DFT results

- hydroxylated m-HfO2(-111) with terminal and bridging OH coverages of 2.3 and 2.3 nm⁻², surface Hf atom (bonded to 6 O, and to F of the adsorbate; 1.8 Å below the adsorbate-free surface's top heavy atom; one of 2 alike) beside intact adsorbed TiF4, surface coverage 0.76 nm⁻²: r2SCAN+rVV10 minimum Hf–O bond length 2.03 Å, max. Hf-O bond distance 2.25 Å, d(Hf–F_ads) 2.22 Å